First-principles data

[DFT-PBEsol] cubic PtSTe (F4̄3m): formation energy = -0.4 eV per atom
[WC] tetragonal intermetallic BaLaPd₂ (P4/mmm): formation energy = -0.7 eV per atom
[DFT (LDA)] rhombohedral SnZnSSe (R3̄m) (remark: doubtful: it includes the strain energy of another functional's geometry): formation energy = -0.4 eV per atom
[DFT (LDA)] tetragonal tantalum cobalt silicide (Ta₈Co₃Si) (P422) (remark: doubtful: it includes the strain energy of another functional's geometry): formation energy = -0.4 eV per atom
[r2SCAN+SOC] tetragonal intermetallic MoCuZn₂ (P4/mmm): formation energy = 0.0 eV per atom
[hybrid DFT (HSE06)] tetragonal Ag₂LaGeSi (I4mm): formation energy = -0.5 eV per atom
[rVV10] In2Ga2TeSe5 (Cm): formation energy = -0.5 eV per atom
[hybrid DFT (HSE06)] tetragonal ZnPtSi₄N₄ (P4₂/mcm): formation energy = 0.7 eV per atom
[SevenNet-0 (machine-learned potential)] orthorhombic ordered In₀.₂₅Ga₀.₇₅Sb (Pmm2): formation energy = -0.1 eV per atom
[SCAN+rVV10] FrOsF6 (R-3): formation energy = -2.3 eV per atom
[DFT (r2SCAN)] BeLi2SnS4 (I-4): formation energy = -1.1 eV per atom
[DFT-PBEsol] tetragonal Hg₃Mg₃S₄Se₂ (P4mm): formation energy = -0.7 eV per atom
[DFT-PBEsol] monoclinic Zr₃S₃SeTe₂ (Cm) (remark: doubtful: it includes the strain energy of another functional's geometry): formation energy = -1.2 eV per atom
[r2SCAN+rVV10] hexagonal intermetallic Ti₃Ni₂Au₃ (P6̄2m): formation energy = -0.5 eV per atom
[DFT-PBEsol] orthorhombic ordered Ta₀.₂₅Nb₀.₇₅Mo (Pmmm): formation energy = -0.1 eV per atom
[rMS-RPBEl] CaHfSb (P4/nmm) (remark: doubtful: it includes the strain energy of another functional's geometry): formation energy = -0.7 eV per atom